First-principles data

With r2SCAN, we obtain for rock-salt NbC (space group Fm-3m) a DOS within ~0.2 eV of EF of 0.354 states/eV per atom, an average band velocity magnitude at EF of 8.416 10⁵ m/s, a polycrystalline shear modulus in the Voigt-Reuss-Hill approximation of 211.8 GPa, a polycrystalline Young's modulus (Hill) of 518.3 GPa, a C11 of 676.2 GPa and a C12 of 130.7 GPa. When it is measured, the shear modulus is 182 GPa, the Young's modulus is 580 GPa, the C11 is 620 GPa (rock salt, single crystal) and the C12 is 200 GPa (rock salt, single crystal).
Calculations on TaW2 intermetallic (space group Fmmm) (uniaxial strain ε = +1.5% along [010]) with r2SCAN yield a DOS within ~0.2 eV of EF of 0.446 states/eV per atom and an average band velocity magnitude at EF of 7.512 10⁵ m/s.
Calculations on Sn2C3Si3 (space group P3m1) with optB86b-vdW yield a DOS within ~0.2 eV of EF of 0.317 states/eV per atom.
With PBEsol, we obtain for CsCl-type RuSi (space group Pm-3m) a DOS within ~0.2 eV of EF of 0.125 states/eV per atom.
With PBEsol, we obtain for a sheet of PdTaNbS6 (+6% uniaxial strain along a shortest lattice vector) a DOS within ~0.2 eV of EF of 0.102 states/eV per atom, an E(ε) − E(0) of 36.17 meV per atom and a uniaxial stress (tension positive) of 5.766 N/m.
Calculations on GdYAl4 intermetallic (space group F-43m) with PBE yield a DOS within ~0.2 eV of EF of 0.559 states/eV per atom, a spin polarisation in the vicinity of the Fermi level of -23.52 % and a highest spin magnetic moment among all atomic sites of 6.921 μB.
With PBE+rVV10L, we obtain for ZrRu3C (space group Pm-3m) a DOS within ~0.2 eV of EF of 0.306 states/eV per atom.
With PBEsol, we obtain for the lithium calcium cadmium germanide Li4CaCdGe2 (space group R-3m) ((0001) plane strained biaxially by +2%) a DOS within ~0.2 eV of EF of 0.247 states/eV per atom.
Calculations on the zirconium tungsten germanide ZrWGe2 (space group P-6m2) with PBE yield a DOS within ~0.2 eV of EF of 0.919 states/eV per atom, an average band velocity magnitude at EF of 3.637 10⁵ m/s, a free-carrier plasma energy averaged over all directions of 4.400 eV, a free-carrier plasma energy in the ab plane of 4.302 eV, an intraband plasma frequency ωp (E ∥ c) of 4.589 eV and a directionally averaged resistivity–mean free path product of 10.76 10⁻¹⁶ Ω m².
Calculations on LiTiRh2 (space group Fm-3m) with PBEsol yield a DOS within ~0.2 eV of EF of 0.549 states/eV per atom and an average band velocity magnitude at EF of 4.913 10⁵ m/s.
Calculations on Ni6GaAl (space group P4/mmm) (at 4.5 GPa) with r2SCAN yield a DOS within ~0.2 eV of EF of 0.571 states/eV per atom, a spin polarisation in the vicinity of the Fermi level of -61.99 % and a highest spin magnetic moment among all atomic sites of 0.331 μB.
Calculations on a sheet of palladium niobium sulfide PdNb2S6 with PBE yield a DOS within ~0.2 eV of EF of 0.157 states/eV per atom.
Calculations on PdPt2NiSi4 (space group Pm) (+4.5% shear strain between [001] and [100]) with r2SCAN yield a DOS within ~0.2 eV of EF of 0.260 states/eV per atom, an E(ε) − E(0) of 10.08 meV per atom and a τ of 5.041 GPa.
With r2SCAN, we obtain for PbCdSSe (space group P4/mmm) a DOS within ~0.2 eV of EF of 0.116 states/eV per atom.
With PBEsol, we obtain for the barium calcium vanadium oxide BaCaVO4 (space group I4mm) a DOS within ~0.2 eV of EF of 0.364 states/eV per atom, a spin polarisation in the vicinity of the Fermi level of 83.80 % and a highest spin magnetic moment among all atomic sites of 0.743 μB.
Calculations on CuGaSSe (space group P3m1) ((11-20) plane strained biaxially by +0.5%) with PBE yield a DOS within ~0.2 eV of EF of 0.265 states/eV per atom, an average band velocity magnitude at EF of 2.365 10⁵ m/s, an E(ε) − E(0) of 0.310 meV per atom and a mean in-plane normal stress in the tension-positive convention of 0.485 GPa.